Calculated properties

We ran ωB97M-V//ωB97X-D3(BJ) on gaseous FeI(CO) (name: carbonyliodoiron) (remark: not checked against measurements; spin-contaminated; probably a little low, as the bonds to iodine come out too short) and found that its vertical first electron affinity is 1.27 eV and its vertical electron detachment energy of the anion is 1.70 eV.
We ran PBE0-D3(BJ) on r2SCAN+rVV10 geometries on one Ar atom in Al2SiO5 in the amorphous state (most stable location in one simulation box, center-to-nearest-atom distance in undisturbed glass: 2.45 Å, shortest contact: Ar···O 2.71 Å) (remark: not checked against measurements; a learned potential made the glass) and found that its insertion energy (from the gas phase, negative when bound) is 0.82 eV.
When the perfect screw dislocation in cubic Si (No. 227) (dislocation with b = 1/2⟨110⟩ lying along ⟨110⟩, lowest-lying core structure located, periodic dipole model, 19 Å between cores) is calculated with r²SCAN (remark: not checked against measurements), the shortest Si-Si bond length at the dislocation core is 2.28 angstrom and the longest Si–Si bond length in the core is 2.48 angstrom.
When the reaction Mo(C6H6)* + O* → Mo* + cyclo[CH(O)CHCHCHCHCH]* on Mo(321) is calculated with RPBE//rev-vdW-DF2 (remark: the barrier may be far too high, as the path may not begin at the reactant's lowest pose; only an estimate, as no saddle converged), the E_act vs. separately adsorbed reactants is 2.52 eV.
We ran HSE06 (partly with r2SCAN force constants) + T-matrix on Mn on the Ge site (Mn(Ge)) in zinc-blende Ge0.5Si0.5 (ordered host lattice, charge-neutral defect, N↑ − N↓ = 3) (remark: not checked against measurements; leaves out scattering by the defect's spin or reorientation; rough, as its electronic state depends on the k-points; the real, disordered material conducts heat much less well) and found that its resonance frequency for phonon scattering is 1.7 THz.
When the gas-phase dissociative electron attachment e⁻ + Y(MeCp)3 → Y(MeCp)2 + MeCp⁻ is calculated with r2SCAN-D4//ωB97X-D3(BJ) (remark: not checked against measurements), the thermochemical threshold at 0 K is 2.27 eV.
When the reaction HCl* + O* → OH* + Cl* on Al/Ni-terminated NiAl(110) is calculated with RPBE//rev-vdW-DF2 (remark: a lower minimum lies just before the saddle), the E_act vs. separately adsorbed reactants is 0.11 eV.
When In on Se's site in free-standing monolayer 2H-MoSe2 is calculated with HSE (remark: such sites, shapes and spins missed their lab check), the overall spin moment when the charge is +1 is 0.0 Bohr magnetons, the separation between the In atom and its closest neighbour, Mo, for q = +1 is 3.59 angstrom, the Bader charge on In (q = +1) is 0.59 e, the separation between the In atom and its closest neighbour, Mo, for q = 0 is 3.38 angstrom, the Bader charge on In (q = 0) is 0.51 e and the overall spin moment when the charge is -1 is 2 Bohr magnetons.